{"formula": "HfC", "sg": "Fm-3m", "case": "in tension along [100], other stresses relaxed", "xc": "r²SCAN", "remark": "past the first instability in r2SCAN", "distance between the Hf-C neighbours that the load stretches most (at 25% tensile strain) [Å]": 2.900}